DFT results

DFT-r2SCAN run on NbIr8 (No. 139) finished: average volume per atom = 14.5 A^3/atom
r2SCAN+rVV10 run on CuInGa4Te8 (No. 111) finished: Cu 3d PDOS per atom integrated over occupied states = 9.8, VBM-referenced center of mass of the occupied Cu 3d partial DOS = -1.97 eV, In 5s PDOS per atom integrated over occupied states = 1.1, VBM-referenced center of mass of the occupied In 5s partial DOS = -6.60 eV, In 5p PDOS per atom integrated over occupied states = 1.8, Ga 4s PDOS per atom integrated over occupied states = 1.2
DFT-r2SCAN run on V2Ni3Pt4 (No. 12) finished: partial DOS of V 3d states at E_F per eV and V atom = 1.07, partial DOS of Ni 3d states at E_F per eV and Ni atom = 0.94, partial DOS of Pt 5d states at E_F per eV and Pt atom = 0.45
DFT-r2SCAN run on Ag2O (No. 63) finished: effective mass of holes in the b direction = 0.62 m_0, m_h* (∥ a) = 1.1 m_0, hole mass parallel to the c-axis = 2.5 m_0